* Na2H4AlO4Cl (P4/nmm, No. 129), neutral aluminum vacancy (V_{Al}), 48-atom cell: TM net μ_spin per cell 1 Bohr magnetons, largest single-site spin moment (m_max) 0.392 Bohr magnetons
* triclinic bismuth orthotantalate, hafnium-on-tantalum substitution (Hf_{Ta}) (site 2 of 2), 1 in 4: AM05 (remark: doubtful: the moment doesn't fit the electron count, so bands are partly filled on this k-mesh) net μ_spin per cell 0.882 Bohr magnetons, largest single-site spin moment (m_max) 0.158 Bohr magnetons